Computed values

EAM (force field) predicts that L12 Fe3Al (remark: without LO-TO splitting) has an ω_max(Γ) of 281 cm^-1.
PBEsol gives a sheet of BiSBr (isotropic in-plane strain of +1.5%) a total energy per atom referenced to zero strain of 2.924 meV atom⁻¹ and an average in-plane stress σ2D (+ tensile, − compressive) of 0.916 N/m.